Task: estimate the DFT (PBEsol) result for the Sr₂Mn₂SnO₈ (110) surface [C2/m] (film 5.2 angstroms in thickness).
Answer: total magnetic moment per atom 0.5 μB per atom

Q: What does DFT (PBEsol) give for BaMn₂PAs [I4mm]?
A: The total magnetic moment per atom is 0.6 μB per atom.

Q: What does r2SCAN meta-GGA give for the (001) surface of Mn2Co [I41/amd] (5.2 Å film) (remark: not the ground state)?
A: The total magnetic moment per atom is 3.3 μB per atom.

Q: What does HSE06 hybrid DFT give for the NaBa₂RuO₆ (110) surface [Fm3̄m] (film 5.8 angstroms in thickness)?
A: The total magnetic moment per atom is 0.1 μB per atom.

Task: estimate the DFT-LDA result for Ru3Co2Ni [P3m1].
Answer: total magnetic moment per atom 0.6 μB per atom

Task: estimate the SCAN result for Cu2MnSiS4 [I-42m].
Answer: total magnetic moment per atom 0.6 μB per atom

Q: What does r2SCAN meta-GGA give for the Ni₂PtF₈ (110) surface [C2/m] (film 10.8 angstroms in thickness) (remark: not the ground state)?
A: The total magnetic moment per atom is 0.4 μB per atom.

Task: estimate the r2SCAN meta-GGA result for MgCr₅Te₃Se₅ [Cm].
Answer: total magnetic moment per atom 1.1 μB per atom

Task: estimate the WC result for Mn₂Rh₃Ge [P3̄m1].
Answer: total magnetic moment per atom 1.5 μB per atom

Task: estimate the MS1 result for Nb₂MnFe₂Al [Cmcm].
Answer: total magnetic moment per atom 0.7 μB per atom

Q: What does BEEF-vdW give for Hf₄MnFe₃ [P4/mmm]?
A: The total magnetic moment per atom is 0.0 μB per atom.

Task: estimate the HSE06 hybrid DFT result for trivanadium tetrasulfide (V₃S₄) [C2/m] (remark: not the ground state).
Answer: total magnetic moment per atom 0.3 μB per atom

Task: estimate the r2SCAN meta-GGA result for the Ru₂CoNi₂Al₃ (112̄0) surface [R3m] (film 8.2 angstroms in thickness).
Answer: total magnetic moment per atom 0.4 μB per atom

Q: What does r2SCAN+D3(BJ)-ATM give for the V₂TiO₅ (001) surface [Cmcm] (film 4.9 angstroms in thickness)?
A: The total magnetic moment per atom is 0.5 μB per atom.

Task: estimate the DFT (PBEsol) result for V2Se3 [P-1] (remark: not the ground state).
Answer: total magnetic moment per atom 0.2 μB per atom

Q: What does r2SCAN meta-GGA give for Mn₃Fe₄Co₂Ni [Pmmm]?
A: The total magnetic moment per atom is 2.4 μB per atom.

Task: estimate the HSE06 hybrid DFT result for a (100) surface slab of Pt₄NiCu₅ (approximately 13 Å thick, indexed in the ordered unit cell, with Co on the outermost Cu sites).
Answer: total magnetic moment per atom 0.4 μB per atom

Task: estimate the r2SCAN meta-GGA result for SrFe₂Se₄ [I4/m].
Answer: total magnetic moment per atom 0.9 μB per atom

Q: What does vdW-DF give for FeIr₂Ni₈ [C2/m]?
A: The total magnetic moment per atom is 0.7 μB per atom.

Q: What does optPBE-vdW give for TaNbCo4Al2 [P4/mmm]?
A: The total magnetic moment per atom is 0.5 μB per atom.

Task: estimate the AM05 result for SrFe₂O₆ [P3̄1m].
Answer: total magnetic moment per atom 0.7 μB per atom

Task: estimate the r2SCAN+rVV10 result for the K₂NiO₂ (110) surface [I4/mmm] (film 8.3 angstroms in thickness).
Answer: total magnetic moment per atom 0.4 μB per atom

Task: estimate the DFT-LDA result for the Zr₂CrN₃ (010) surface [Immm] (film 9.0 angstroms in thickness).
Answer: total magnetic moment per atom 0.4 μB per atom

Task: estimate the HSE06 hybrid DFT result for the Co₄PtNi (110) surface [Pmm2] (film 8.2 angstroms in thickness).
Answer: total magnetic moment per atom 1.6 μB per atom

Task: estimate the HSE06 hybrid DFT result for KLi2NiO2 [I4/mmm].
Answer: total magnetic moment per atom 0.2 μB per atom

Q: What does r2SCAN meta-GGA give for the (100) surface of YMn2PN [Cmcm] (5.4 Å film)?
A: The total magnetic moment per atom is 1.3 μB per atom.

Q: What does WC give for the (110) facet of nickel (Ni) (film 7.3 angstroms in thickness)?
A: The total magnetic moment per atom is 0.7 μB per atom.

Task: estimate the r2SCAN meta-GGA result for the (001) surface of MnO2 [Fd-3m] (8.0 Å film) (remark: not the ground state).
Answer: total magnetic moment per atom 1.0 μB per atom

Task: estimate the DFT (PBEsol) result for LiTl2TiCl6 [R-3].
Answer: total magnetic moment per atom 0.1 μB per atom

Task: estimate the DFT (PBEsol) result for the MnPtCuAl (110) surface [F4̄3m] (film 8.5 angstroms in thickness).
Answer: total magnetic moment per atom 1.0 μB per atom

Q: What does DFT (PBEsol) give for WTi₃O₈ [Immm]?
A: The total magnetic moment per atom is 0.1 μB per atom.

Q: What does DFT-LDA give for Co₆BPb₂ [Fm3̄m]?
A: The total magnetic moment per atom is 0.4 μB per atom.